Simulation summary

formula, space group, system, theory, remark, calculated band gap E_g [eV]
CsLuHf2O6, P-3m1, -, HSE06, -, 4.19
Rb3ScP2, Ibam, -, HSE06, -, 1.38
Dy2GeTe, P6_3/mmc, spin-unpolarized, PBE, 4f levels left out, 0.00
YNi3Sn2, P-62m, -, r2SCAN, -, 0.00
La2Co3Ge5, Ibam, no spin, PBE, -, 0.00
LuGaS2, P6_3/mmc, -, HSE06, -, 1.41
RaCdSiTe4, P2, -, HSE06+D3, -, 1.39
LuAgS2, I41md, -, HSE06, -, 1.91